Calculations on H₂/Ir(211) with 2.2 acac nm⁻² preadsorbed (1.82 nm² cell, acac: acetylacetonate) with optB88-vdW//rev-vdW-DF2 (remark: the same calculation in rev-vdW-DF2 missed its lab check on clean surfaces; it may split as it lands) yield an adsorption energy, with more negative values meaning stronger binding of -0.13 eV.
Calculations on the H-Mg pair (Hᵢ–Mg_Al) in theta-aluminum oxide (charge -1, spin 1/2, on the Al site with 6 O at a mean 1.93 Å, about C1 symmetry, nucleus: H with 1 O at 1.43 Å, part of the defect and with the most spin) with PBEsol on HSE06 geometries (remark: this charge is never the stable one) yield a ¹H Fermi contact coupling of 700 MHz, a ¹H anisotropic hyperfine constant b (A∥ = a + 2b) of 11.6 MHz and a local spin population from Voronoi analysis of 0.465 electrons.
Calculations on the aqueous cleavage of the Si-N bond of Si(OH)3-NHSiH3 (a cluster model of silicon nitride) by F⁻ (4 further explicit waters, etchant at 1 mol/L, associative path) with LC-ωPBE-D3(BJ)/SMD//B3LYP-D4 (remark: this method missed its lab check) yield a free energy of the pre-reaction complex with respect to the isolated reactants at 25 °C of 17.8 kJ mol⁻¹, a Gibbs free energy of the first transition state (Si-F bond formation) relative to the separated reactants at 25 °C of 46.5 kJ mol⁻¹, a relative free energy ΔG of the adduct IM1 at 25 °C (separated reactants taken as zero) of 33.2 kJ mol⁻¹, a Gibbs free energy change from the isolated reactants to the second transition state (hydrogen transfer) at 25 °C of 61.6 kJ mol⁻¹, a Gibbs free energy of the second intermediate (adduct) relative to the separated reactants at 25 °C of 51.6 kJ mol⁻¹ and a Gibbs free energy of the third intermediate (adduct) relative to the separated reactants at 25 °C of 35.9 kJ mol⁻¹.
Calculations on the band of the symmetric N-H stretch of NH2 bonded to Si (one mode per cell) at the reacting site before the step N-HfCl3* + N2H4 → N-HfCl2(NHNH2)* + HCl (earlier: HfCl4 binds at N-H and loses Cl as HCl) on β-Si₃N₄(0001) surface terminated with 6.0 NH₂ and 6.0 NH per nm² (1.5 nm² surface cell) with PBEsol (remark: such values missed their lab check in r2SCAN+rVV10) yield an ω_harm of 3453 cm^-1.
Calculations on a shorted capacitor of tetragonal (P4mm) PbZr0.5Ti0.5O3 (001) between Ni(001) electrodes (16 cation planes thick, ending in (Zr,Ti)O2 below and PbO above, ordered alloy, fcc Ni strained to fit the film, single domain, polarized toward the top interface) with PBEsol with a finer k-mesh on r2SCAN+rVV10 geometries (remark: the same calculation in HSE06 missed its lab check) yield an n-type Schottky barrier with polarisation pointing away from the interface of 1.29 eV, an electron barrier Φe at the interface with positive bound polarization charge of 0.89 eV, a hole Schottky barrier height with polarization pointing away from the interface of 1.11 eV and a p-type Schottky barrier with polarisation pointing towards the interface of 1.51 eV.
Calculations on interstitial Ru in 4H-SiC (P63mc) (4H polytype, charge +1, spin 1/2, about Cs symmetry, nucleus: Ru with 6 Si at 2.14 to 2.63 Å and 6 C at 2.19 to 2.35 Å, part of the defect and with the most spin) with PBEsol on HSE06 geometries (remark: transition-metal guests' couplings missed their lab check; the orbital term is left out, and may be large) yield an isotropic hyperfine coupling constant a_iso for ruthenium-101 of 21.0 MHz and a ¹⁰¹Ru anisotropic hyperfine constant b (A∥ = a + 2b) of -19.8 MHz.
Calculations on the etch reaction TiO2(s) + 4 Htfac(g) → Ti(tfac)4(g) + 2 H2O(g) (tfac = trifluoroacetylacetonate) of bulk TiO2 (P42/mnm) with r2SCAN+rVV10 yield an energy change of the overall reaction per etched atom of 0.37 eV.
With r²SCAN, we obtain for substitutional O on the As site at the As-core vacancy-type Frank partial in cubic gallium(III) arsenide (GaAs) (F4̄3m, no. 216) ((111) stacking fault bounded by a 1/3⟨111⟩ partial running along ⟨110⟩, minimum-energy core found, linear defect density 1 per 16.0 Å) (remark: this method missed its lab check in Si; the clean core has a lower form, which was corrected for) an Eb to the dislocation (q = 0, Eb > 0 attractive) of 1.75 eV.
Calculations on an Al atom (in C2H6Al; bonded to 2 C, and to 2 Au of the surface) of the adsorbed product of the step AlMe3 → AlMe2* + Me* on clean Au(111) surface (areal coverage of 0.86 per square nanometer) with PBEsol ΔSCF on r2SCAN+rVV10 geometries (remark: not checked against measurements; the real surface's full reconstruction is left out; the product may have lower forms) yield a core-level Al 2p3/2 binding-energy shift (relative to Al bonded to 3 C in gaseous AlMe3, after adding the adsorbate-free surface's work function) of -1.62 eV.
Calculations on Pt_2/Ge(100)-p(2×2), clean, asymmetric dimers (lowest-energy isomer located, incl. any surface reaction) with r2SCAN+rVV10 (remark: this method missed its lab check; may include a change of the surface itself; an atom lies within the surface; it reacts with the surface, and a lower structure may well be missing) yield a binding energy per atom relative to isolated adatoms (positive = bound) of 0.06 eV and an excess energy per atom relative to the bulk metal of 0.12 eV.
With HSE06 on r2SCAN geometries, we obtain for an O atom (bonded to 1 In, 1 Ga and 1 Zn; 2.84 Å from the defect) at an O vacancy with one H 2.5 Å away (charge -1; as H on metal; the missing O was bonded to 1 In and 2 Zn; the metals nearest to the vacant site are Zn at 1.2 Å, In at 1.9 Å, Zn at 2.8 Å, Ga at 3.1 Å and Ga at 3.4 Å) in amorphous InGaZnO4 of low density (5.24 g/cm³) (remark: such values missed their lab check; a learned potential made the glass; metals trap two of the electrons, and in HSE06 such forms are almost never as stable as charge +1) a ¹⁷O quadrupolar coupling constant C_Q of 5.13 MHz.
Calculations on an N atom (bonded to 2 C and Al; accepting an H bond from O) of intact adsorbed Al(NMe2)3 on am-HfO₂ with a surface OH concentration of 6.7 per nm² (areal coverage of 0.84 per square nanometer) with r2SCAN on r2SCAN+rVV10 geometries (remark: one small patch, and a learned potential made the glass; at best metastable, as a reacted form is lower) yield a N Bader charge (ground state) of -1.47 e, a Bader charge of N with the core hole (hole charge included) of -1.29 e and a Bader electrons gained by the adsorbate upon core-hole creation (overestimates the charge transfer) of 0.17.
With r²SCAN, we obtain for hexagonal vanadium aluminum carbide (V₂AlC) (P6₃/mmc, no. 194) (MAX structure, stretched along [21̄1̄0] with every other stress component held at zero) (remark: run without spin, though a magnetic state lies lower at the highest stress; past the first instability in r2SCAN) a transverse strain perpendicular to the loading direction and to [0001] at 20% tensile strain of -2.3 %, a transverse strain perpendicular to the loading direction and to [0001] at 22.5% tensile strain of -3.1 %, a transverse strain perpendicular to the loading direction and to [0001] at 25% tensile strain of -3.8 % and a transverse strain perpendicular to the loading direction and to [0001] at 27.5% tensile strain of -9.0 %.
With r2SCAN molecular dynamics, we obtain for the recoil ejection of H from the surface of H-passivated Si(110) (one H per top-layer Si) (θ = 25° from the outward normal, φ random over open azimuths, highest atom H bound to the surface by 1 H-Si bond, ER = 3.763 eV, 1.25 nm² cell, T = 0 K, one trajectory) an E_kin,⊥ of the H atom at 2.47 fs of 2.07 eV, an E_kin,⊥ of the H atom at 5.16 fs of 0.93 eV, an E_kin,⊥ of the H atom at 10.52 fs of 0.25 eV, an E_kin,⊥ of the H atom at 21.75 fs of 0.05 eV and an E_kin,⊥ of the H atom at 46.34 fs of 0.01 eV.
With r2SCAN+rVV10//rev-vdW-DF2, we obtain for the elementary step AlH(CH₃)₂* → AlH(CH₃)* + CH₃* over the Al termination of RuAl(100) in the presence of preadsorbed chlorine (5.6 atoms/nm²) (supercell area of 1.07 nm²) (remark: the same calculation in rev-vdW-DF2 missed its lab check on clean surfaces' barriers; the barrier may be too high, as the path starts above the reactants' lowest state; the search may have missed a lower arrangement of the layer; no saddle was found on the path) a forward barrier on the proposed reaction coordinate, measured from the adsorbed reactant of 0.96 eV, a ΔE from the separately adsorbed products to the top of the proposed path of 0.71 eV, an apparent barrier along the proposed path, referenced to the gas-phase reactant of -1.80 eV and a highest energy along the proposed pathway minus the clean-surface value, both relative to the gas phase of -0.37 eV.
With HSE06+D3(BJ)//r2SCAN+rVV10, we obtain for a single Pb adatom on monolayer 1T-HfS2 (remark: the same calculation in r2SCAN+rVV10 missed its lab check on metal adatoms; the program warned about an electronic state; may depend on the cell and k-mesh) an atomic adsorption energy with respect to the isolated atom (negative means binding) of -1.884 eV.